DFT results

crystal; system; functional; remark; result
clean tungsten (110) surface; "reaction [C3H4F3S]* + MoCl5 → Cl* + [C3H4F3S]MoCl4 at a full inhibitor layer of CF3C2H4SH (bound by CF3C2H4SH → C3H4SF3* + ½ H2; 6.1 per nm²), lateral cell area 1.48 nm², under 10 Pa of gas"; transition-state theory on optB88-vdW//r2SCAN+rVV10; "not checked against measurements; from a constrained structure, not a true saddle; the top may be a constrained point on the way into the layer; with estimated vibrations"; log k (base 10, k in s⁻¹) for the surface reaction from the adsorbed state at 400 °C -35.1
bare TiN(100) surface; "reaction MoCl5 → MoCl5* (between the inhibitors) at a full inhibitor layer of 1,2-ethanedithiol (bound by ethanedithiol → C2H5S2* + ½ H2; 3.4 per nm²), lateral cell area 1.78 nm², under 10 Pa of gas"; transition-state theory on rev-vdW-DF2//r2SCAN+rVV10; "not checked against measurements; from a constrained structure, not a true saddle; its electronic state is in doubt; other bonds change too; the adsorbed precursor is ionized, so this holds only at about one per cell; the inhibitors move aside, over an unknown barrier; the product can fall back, so it assumes a further step that takes 1 s; the reference layer relaxed to a lower form; the top may be a constrained point on the way into the layer; with estimated vibrations"; "log10 of the site-normalised net rate (s⁻¹) at 250 °C, parallel reactions not considered 4.1; log10 of the site-normalised net rate (s⁻¹) at 400 °C, parallel reactions not considered 0.9; log10 of the site-normalised net rate (s⁻¹) at 550 °C, parallel reactions not considered -2.0"
amorphous SiO2 surface with an OH density of 4.1 nm⁻²; "dicarbonyl(methylcyclopentadienyl)(nitrosyl)molybdenum adsorbed on a full inhibitor layer of (dimethylamino)trimethylsilane (bound by SiMe3(NMe2) + H* → SiC3H9* + C2H7N; 2.8 per nm²), 1.45 nm² supercell"; transition-state theory on r2SCAN+rVV10; "not checked against measurements; one patch of a glass that a learned potential made; the slab has a lower form; with estimated vibrations"; log10 of the first-order rate constant for molecular desorption in s⁻¹ at 150 °C 12.5
clean ruthenium (0001) surface; "reaction Ru(EtCp)2 → C14H17Ru* + H* (by C-H scission; Ru(EtCp)2 = bis(ethylcyclopentadienyl)ruthenium) at a full inhibitor layer of (dimethylamino)dimethyl(3,3,3-trifluoropropyl)silane (bound by SiMe2(C2H4CF3)(NMe2) → SiC7H15NF3* + ½ H2; 1.9 per nm²), less one molecule per cell,, 1.57 nm² supercell"; rev-vdW-DF2//r2SCAN+rVV10; not checked against measurements; ΔE_rxn (separated reactants → adsorbed products) -1.21 eV
hydroxylated monoclinic HfO2(-111) surface with 2.3 terminal and 2.3 bridging OH groups per nm²; "reaction Ru(tmm)(CO)3 → RuC7H6O3* (in which the surface's O-H bond parts; Ru(tmm)(CO)3 = tricarbonyl(trimethylenemethane)ruthenium), lateral cell area 1.31 nm², under 10 Pa of gas"; transition-state theory on optB88-vdW//r2SCAN+rVV10; r2SCAN+rVV10 missed its lab check on sticking probabilities; "Arrhenius parameter E_a for the rate constant from the adsorbed state at 250 °C 0.65 eV; log k (base 10, k in s⁻¹) for the surface reaction from the adsorbed state at 250 °C 5.4; log10 of the reverse rate constant in s⁻¹ at 250 °C 7.8; log10 of the site-normalized forward reaction rate in s⁻¹ at 250 °C, treating the reaction as irreversible -0.6"
AlN(0001), with NH2 on three in four of the top Al atoms and NH3 on the rest, carrying the product of N-H* + Ru(dmpd)2 → N-Ru(dmpd)* + Hdmpd; H2 adsorbed, 1.00 nm² supercell; r2SCAN+rVV10; "the polar slab has an unscreened field; the precursor's own reaction is doubtful; the reference surface relaxed to a lower form"; "adsorption-induced change in cell dipole moment, positive with the positive end outward 0.00 e Å; adsorption-energy ZPE correction 0.03 eV; entropy change on adsorption (harmonic approximation, 250 °C, 1 bar) -53 J/(mol K)"
clean copper (111) surface; "tricarbonyl(trimethylenemethane)ruthenium adsorbed on a full inhibitor layer of 1-hexene (bound by BuCHCH2 → C6H11* + ½ H2; 2.7 per nm²), less one molecule per cell,, 1.48 nm² supercell"; r2SCAN+rVV10; the inhibitors move aside, over an unknown barrier; "shortest distance from the molecule's C to the surface's Cu 2.06 Å; Ru height of the precursor above the pristine layer's top heavy atom -2.6 Å; Bader charge of the adsorbate -0.85 e"
bare amorphous Al2O3; reaction Hf(OtBu)4 → Hf(OtBu)3* + OtBu* (Hf(OtBu)4 = tetrakis(tert-butoxo)hafnium), 1.11 nm² cell, gas at 10 Pa; transition-state theory on ωB97M-V//r2SCAN+rVV10; "r2SCAN+rVV10 missed its lab check on sticking probabilities; an upper limit; crowded by its periodic images; no saddle was found; one patch of a glass that a learned potential made"; "log10 of the site-normalised net rate (s⁻¹) at 150 °C, parallel reactions not considered 4.1; log10 of the site-normalised net rate (s⁻¹) at 250 °C, parallel reactions not considered 4.0; log10 of the site-normalised net rate (s⁻¹) at 350 °C, parallel reactions not considered 4.0; log10 of the site-normalised net rate (s⁻¹) at 450 °C, parallel reactions not considered 4.0"
bare cubic TaN(100), distorted; "reaction Mo(cht)(CO)3 → C10H7MoO3* + H* (by C-H scission, on the surface's metal atoms; Mo(cht)(CO)3 = tricarbonyl(cycloheptatriene)molybdenum), 1.54 nm² cell, gas at 10 Pa"; transition-state theory on r2SCAN+rVV10; "this method missed its lab check on sticking probabilities; a structure isn't fully relaxed; its electronic state is in doubt; the adsorbed molecule has a nearly broken bond; the ideal slab's distortion is peculiar to this cell"; "Arrhenius parameter E_a for the rate constant from the adsorbed state at 250 °C 0.83 eV; log10 of the prefactor of the reaction from the adsorbed state in s⁻¹ at 250 °C 13.4; log k (base 10, k in s⁻¹) for the surface reaction from the adsorbed state at 250 °C 5.4"
clean molybdenum (110) surface; "reaction MoF6 → MoF4* + F* + F* at a full inhibitor layer of pyridine (bound by pyridine → C5H4N* + ½ H2; 4.6 per nm²), 1.54 nm² supercell"; rev-vdW-DF2//r2SCAN+rVV10; "not checked against measurements; the inhibitors move aside, over an unknown barrier"; ΔE_rxn (separated reactants → adsorbed products) -1.57 eV
NH2/NH-terminated amorphous Si3N4 (4.3 NH2/nm², 4.3 NH/nm²); "reaction [C8H17O3P]H* + MoO2Cl2 → [C8H17O3P]MoO2Cl* + HCl at a full inhibitor layer of octylphosphonic acid (bound by OctPO3H2 + NH2* → PC8H18O3* + NH3; 4.3 per nm²), less one molecule per cell,, lateral cell area 1.16 nm², under 10 Pa of gas"; transition-state theory on optB88-vdW//r2SCAN+rVV10; "not checked against measurements; an unconfirmed saddle; its edge-sharing tetrahedra may be unusually reactive; one patch of a glass that a learned potential made; the reference layer relaxed to a lower form; the slab has a lower form; with estimated vibrations"; "Arrhenius parameter E_a for the rate constant from the adsorbed state at 400 °C 0.52 eV; log k (base 10, k in s⁻¹) for the surface reaction from the adsorbed state at 400 °C 7.8; log10 of the reactive sticking coefficient at 400 °C -4.8"
amorphous MoO3 with 4.1 OH/nm² (model of the native oxide on Mo); "MoO2Cl2 adsorbed on a full inhibitor layer of acetic acid (bound by AcOH + OH* → C2H3O2* + H2O; 4.1 per nm²), 1.46 nm² supercell"; r2SCAN+rVV10; "not checked against measurements; a structure isn't fully relaxed; one patch of a glass that a learned potential made; the reference layer relaxed to a lower form"; molecular E_ads, negative for exothermic adsorption -0.77 eV